r²SCAN predicts that yttrium oxyorthosilicate (Y2SiO5) (Pnma, No. 62) has an electric field gradient V_zz at Si of 4.37 ×10²¹ V/m² and a Si quadrupolar asymmetry parameter η_Q of 0.39.
r²SCAN+rVV10 gives RbNa2GaP2 (Ibam, No. 72) an electric field gradient V_zz at Rb of -9.68 ×10²¹ V/m², a Rb quadrupolar asymmetry parameter η_Q of 0.10, an unsigned quadrupole coupling constant (QCC) of Rb of 31.2 MHz, a highest zero-field quadrupole resonance frequency of the Rb nuclei of 15.6 MHz, an electric field gradient V_zz at Na of -1.97 ×10²¹ V/m² and a Na quadrupolar asymmetry parameter η_Q of 0.13.
r²SCAN+rVV10 gives CsRbIn2Br8 (I-4, No. 82) an electric field gradient V_zz at Cs of 0.159 ×10²¹ V/m², a Cs quadrupolar asymmetry parameter η_Q of 0.00, an unsigned quadrupole coupling constant (QCC) of Cs of 0.013 MHz, a highest zero-field quadrupole resonance frequency of the Cs nuclei of 0.003 MHz, an electric field gradient V_zz at Rb of 0.37 ×10²¹ V/m² and a Rb quadrupolar asymmetry parameter η_Q of 0.00.
r²SCAN+rVV10 gives Pb5CdBr12 (C2/m, No. 12) an electric field gradient V_zz at Cd of 1.22 ×10²¹ V/m² and a Cd quadrupolar asymmetry parameter η_Q of 0.09.
r²SCAN predicts that Y3IrGa3Si2 (P-62m, No. 189) has an electric field gradient V_zz at Y of 2.77 ×10²¹ V/m², an Y quadrupolar asymmetry parameter η_Q of 0.33, an electric field gradient V_zz at Ga of -9.59 ×10²¹ V/m², a Ga quadrupolar asymmetry parameter η_Q of 0.33, an unsigned quadrupole coupling constant (QCC) of Ga of 39.6 MHz and a highest zero-field quadrupole resonance frequency of the Ga nuclei of 20.2 MHz.
r²SCAN gives Y3ScCu2 (Pmc21) an electric field gradient V_zz at Sc of 1.41 ×10²¹ V/m², a Sc quadrupolar asymmetry parameter η_Q of 0.19, an unsigned quadrupole coupling constant (QCC) of Sc of 7.51 MHz and a highest zero-field quadrupole resonance frequency of the Sc nuclei of 1.60 MHz.
r²SCAN predicts that Nb2V3Mo6 (C2/m, No. 12) has an electric field gradient V_zz at Nb of 2.06 ×10²¹ V/m², a Nb quadrupolar asymmetry parameter η_Q of 0.17, an unsigned quadrupole coupling constant (QCC) of Nb of 15.9 MHz and a highest zero-field quadrupole resonance frequency of the Nb nuclei of 2.64 MHz.
r²SCAN predicts that CePaN2Se (I4mm, No. 107) has an electric field gradient V_zz at N of 0.89 ×10²¹ V/m², a N quadrupolar asymmetry parameter η_Q of 0.73, an unsigned quadrupole coupling constant (QCC) of N of 0.439 MHz, a highest zero-field quadrupole resonance frequency of the N nuclei of 0.409 MHz, an electric field gradient V_zz at Se of -2.20 ×10²¹ V/m² and a Se quadrupolar asymmetry parameter η_Q of 0.00.
r²SCAN gives Co2Ni3Ir (Cmmm, No. 65) an electric field gradient V_zz at Co of -2.81 ×10²¹ V/m², a Co quadrupolar asymmetry parameter η_Q of 0.47, an unsigned quadrupole coupling constant (QCC) of Co of 28.6 MHz and a highest zero-field quadrupole resonance frequency of the Co nuclei of 5.98 MHz.
r²SCAN+rVV10 predicts that Bi2TeSe2 (Immm) has an electric field gradient V_zz at Se of 12.1 ×10²¹ V/m² and a Se quadrupolar asymmetry parameter η_Q of 0.38.
r²SCAN predicts that CuZn2F8 (C2/m) has an electric field gradient V_zz at Cu of -0.53 ×10²¹ V/m², a Cu quadrupolar asymmetry parameter η_Q of 0.99, an unsigned quadrupole coupling constant (QCC) of Cu of 2.81 MHz, a highest zero-field quadrupole resonance frequency of the Cu nuclei of 1.61 MHz, an electric field gradient V_zz at Zn of -1.91 ×10²¹ V/m² and a Zn quadrupolar asymmetry parameter η_Q of 0.02.
r²SCAN predicts that CaRu2Si2 (I4/mmm, No. 139) has an electric field gradient V_zz at Ca of -3.70 ×10²¹ V/m², a Ca quadrupolar asymmetry parameter η_Q of 0.00, an unsigned quadrupole coupling constant (QCC) of Ca of 3.65 MHz, a highest zero-field quadrupole resonance frequency of the Ca nuclei of 0.782 MHz, an electric field gradient V_zz at Ru of 9.64 ×10²¹ V/m² and a Ru quadrupolar asymmetry parameter η_Q of 0.00.